DFT results

orthorhombic ThCuKSe3 (Cmcm) by r2SCAN meta-GGA -> electronic dielectric constant 5.71, lowest zone-centre optical mode frequency 39 cm⁻¹, highest Γ-point phonon frequency including LO–TO splitting 220 cm⁻¹
CeZrN2Se (P3m1), temperature: 300 by r2SCAN meta-GGA -> max. principal κ_L (300 K, BTE, r2SCAN) 11.16 W/(m·K), lowest directional κ_L at 300 K (r2SCAN, phonon BTE) 6.92 W/(m·K), lattice thermal conductivity anisotropy ratio κ_max/κ_min at 300 K (BTE, r2SCAN) 1.61, average LTC at 300 K excluding isotope scattering, from r2SCAN Boltzmann transport calculations 10.14 W/(m·K), mean phonon Γ/ω at 300 K (r2SCAN BTE) 1.4 %, Wigner coherence term as a fraction of the total lattice thermal conductivity at 300 K (r2SCAN, Boltzmann transport) 1 %
PdAsP (P-1) by HSE06, on the structure from r²SCAN+rVV10, of the electrons alone, at long wavelengths -> HSE06 birefringence 0.656, n_HSE06 4.117
cubic HfFr2Cl6 (Fm-3m) by DD-r²SCANH with spin-orbit coupling -> offset of the lowest direct gap above the band gap computed with DD-r²SCANH 0.01 eV
grumiplucite (HgBi2S4) (C2/m) by r²SCAN+D4 -> conduction-band effective mass 0.31 m_e
tetragonal PtPd2Mg2Na (P4/mmm) by r2SCAN meta-GGA -> electrical resistivity of a square nanowire 8 nm wide at 300 K (r2SCAN) 16.2 uOhm cm
orthorhombic Ni3Ta2P3 (Amm2) by GGA-PBEsol -> E_f -0.78 eV/atom
B2 AuLu (Pm-3m) by linear response in PBEsol -> dimensionless e-ph coupling constant 0.45
tetragonal Re12HgSr6O48 (P422), gap: HSE06, wavelength: 420, thickness: 500 by r²SCAN with independent particles and HSE06's gap, at 420 nm -> n at 420 nm (for ħω < direct E_g) 1.93, optical birefringence at λ = 420 nm (provided ħω is below the direct bandgap) 0.003
α-ZnP2O6 (C2/c) by r2SCAN meta-GGA -> ρ 3.62 g/cm^3, energy above the lowest-energy combination of other phases -37 meV atom⁻¹, E_coh per atom 5.03 eV/atom; vs measured: ZnP2O6 (amorphous): density = 2.88 g/cm³ (melt-quenched glass)
rhombohedral Ca4P2HI (R-3m) by r2SCAN meta-GGA -> net magnetic moment μ 0.00 μB/atom
orthorhombic Th2AsPo5 (Amm2) by r²SCAN+rVV10 -> E_f -0.81 eV/atom